Compound, Symmetry, Theory, Remark, Mean electron effective mass [electron masses]
RbInF2Cl2, P4/mmm, r2SCAN meta-GGA, -, 0.41
Cs2Na2Mg4As3P, I4mm, r2SCAN meta-GGA, -, 0.19
RbHgScF6, P312, DFT (PBEsol), -, 0.90
YHf2TaO8, I-4m2, r2SCAN meta-GGA, doubtful, 1.39
KSrRhH6, F-43m, r2SCAN meta-GGA, -, 0.60
Cu2CdTiS2Se2, C2, DFT (PBEsol), -, 0.82
HgZn2Te3, Imm2, DFT (PBEsol), -, 0.04
Cs2TaNbO6, Imm2, DFT (PBEsol), doubtful: it relaxed to a cell whose proportions differ from the given one's by over 8%, 1.94
BeAg2SnTeSe3, P1, DFT (PBEsol), -, 0.06
Cd3Zn3S4Te2, P3m1, OFR2, -, 0.13
Zr2PtNiGe2, R3m, DFT (PBEsol), -, 1.30
LaY3In4O12, Pm, HSE06 hybrid DFT, -, 0.39
K2RhO2F, P-3m1, DFT (PBEsol), doubtful, 4.31
Sr6TiO8, Fm-3m, r2SCAN meta-GGA, -, 0.59
Mg2SnSiP4, I-4, GLLB-SC, doubtful, 0.57
Ga3Al2Bi2Sb3, C2, HSE06 hybrid DFT, -, 0.02
K3AuS2, R-3c, SOGGA11, -, 0.60
CdPb3S3Se, Pmmm, HSE06 hybrid DFT, -, 0.28
Na3CuAgAuC6, Cm, optB88-vdW, -, 0.33
MgCdZnO3, P63mc, r2SCAN+rVV10, -, 0.22
FrAgCu2Te2, C2/m, DFT (PBEsol), -, 0.32
cesium zirconium bromide, P-3m1, r2SCAN+rVV10, doubtful, 1.95
Zn2SiO4, I-42m, DFT (PBEsol), -, 0.35
YAlP2, P3m1, DFT (PBEsol), -, 0.55